First-principles data

Q: What does r2SCAN+rVV10 give for tetragonal Ba<sub>3</sub>Lu<sub>2</sub>O<sub>6</sub> (I4/mmm, #139)?
A: The calculated band gap is 2.7 eV.

Task: estimate the HSE06 result for the tetragonal BaIn<sub>3</sub>Bi(100) surface (I4mm, #107) (7.3 Å thick).
Answer: calculated band gap 0.0 eV

Task: estimate the PBEsol result for the rhombohedral Na<sub>3</sub>LuCl<sub>6</sub>(11-20) surface (R-3, #148) (14.0 Å thick).
Answer: calculated band gap 4.6 eV

Task: estimate the PBEsol result for cubic SrPdP (P2<sub>1</sub>3, #198).
Answer: calculated band gap 0.0 eV

Task: estimate the HSE12s+SOC result for a (001)-oriented film of Ni<sub>5</sub>GeAs<sub>2</sub> (≈11-Å-thick layer, indices in the ordered crystal's lattice basis).
Answer: calculated band gap 0.0 eV

Q: What does MS0 give for the (11-20) surface of ZnInAsTe (R3m) (10.7 Å film)?
A: The calculated band gap is 1.0 eV.

Q: What does HSE06 give for the monoclinic Nb<sub>2</sub>WMo<sub>8</sub>(001) surface (C2/m, #12) (20.4 Å thick)?
A: The calculated band gap is 0.0 eV.

Task: estimate the HSE06 result for the orthorhombic Co<sub>3</sub>Ni(001) surface (Pmmn, #59) (12.8 Å thick).
Answer: calculated band gap 0.0 eV